DFT results

We ran r²SCAN+rVV10 with HSE06 band edges on Fd$\bar{3}$m Si(111) with a Pn$\bar{3}$m Cu$_2$O(111) overlayer and found that its valence offset (film less substrate) is -0.571 eV and its conduction offset (film less substrate) is 0.266 eV.
When Fm$\bar{3}$m AgBr(100) with a P4/nmm BiOI(001) overlayer is calculated with r²SCAN+rVV10 with HSE06 band edges, the valence offset (film less substrate) is -1.55 eV and the conduction offset (film less substrate) is -1.48 eV.
We ran r²SCAN+rVV10 with HSE06 band edges on I4/mmm Sr$_4$As$_2$O(001) with a Fm$\bar{3}$m SrO(100) overlayer and found that its valence offset (film less substrate) is -2.26 eV and its conduction offset (film less substrate) is 0.763 eV.
We ran r²SCAN+rVV10 with HSE06 band edges on Pmc2$_1$ ScAlN$_2$(010) [wurtzite (10-10)] with a F$\bar{4}$3m GaN(100) overlayer and found that its valence offset (film less substrate) is 0.751 eV and its conduction offset (film less substrate) is -0.455 eV.
We ran r²SCAN+rVV10 with HSE06 band edges on P63mc ZnO(11-20) on P-3m1 Ba5Ta4O15(0001) and found that its valence offset (film less substrate) is 0.940 eV and its conduction offset (film less substrate) is -0.886 eV.
We ran r²SCAN+rVV10 with HSE06 band edges on Pnma SnSe(100) with a P4$_2$/mnm MgF$_2$(101) overlayer, lattice match 2 and found that its valence offset (film less substrate) is -6.25 eV and its conduction offset (film less substrate) is 2.39 eV.
We ran r²SCAN+rVV10 with HSE06 band edges on Fd$\bar{3}$m ZnCr$_2$O$_4$(100) with a Pm$\bar{3}$m BaZrO$_3$(100) overlayer and found that its valence offset (film less substrate) is 0.856 eV and its conduction offset (film less substrate) is 1.28 eV.
When I4$_1$/a AgTcO$_4$(001) with a Fm$\bar{3}$m MgS(100) overlayer is calculated with r²SCAN+rVV10 with HSE06 band edges, the valence offset (film less substrate) is 1.58 eV and the conduction offset (film less substrate) is 2.89 eV.
We ran r²SCAN+rVV10 with HSE06 band edges on F$\bar{4}$3m ZnTe(110) with a P6$_3$mc BeO(11$\bar{2}$0) overlayer and found that its valence offset (film less substrate) is -3.22 eV and its conduction offset (film less substrate) is 4.34 eV.
We ran r²SCAN+rVV10 with HSE06 band edges on Pnma YCuS$_2$(100) with a P6$_3$/mmc BN(0001) overlayer and found that its valence offset (film less substrate) is -0.584 eV and its conduction offset (film less substrate) is 2.28 eV.
We ran r²SCAN+rVV10 with HSE06 band edges on P2$_1$/m HfSe$_3$(001) with a Fm$\bar{3}$m CaS(100) overlayer and found that its valence offset (film less substrate) is 0.0156 eV and its conduction offset (film less substrate) is 2.58 eV.
We ran r²SCAN+rVV10 with HSE06 band edges on I41/a CaMoO4(001) on P63mc CdSe(11-20) and found that its valence offset (film less substrate) is -2.70 eV and its conduction offset (film less substrate) is 0.663 eV.
We ran r²SCAN+rVV10 with HSE06 band edges on Fm-3m Na2Te(110) on F-43m BN(110) and found that its valence offset (film less substrate) is 1.72 eV and its conduction offset (film less substrate) is -1.35 eV.
We ran r²SCAN+rVV10 with HSE06 band edges on Fm$\bar{3}$m PbTe(111) with a R$\bar{3}$c Al$_2$O$_3$(0001) overlayer and found that its valence offset (film less substrate) is -2.31 eV and its conduction offset (film less substrate) is 5.50 eV.
We ran r²SCAN+rVV10 with HSE06 band edges on Fm-3m SrF2(110) on R-3m RbErS2(10-14), fit 2 (remark: 4f levels left out) and found that its valence offset (film less substrate) is -4.76 eV and its conduction offset (film less substrate) is 1.15 eV.
When Fm$\bar{3}$m ZrO$_2$(110) with a P2/c MgWO$_4$(110) overlayer is calculated with r²SCAN+rVV10 with HSE06 band edges, the valence offset (film less substrate) is -0.741 eV and the conduction offset (film less substrate) is -0.922 eV.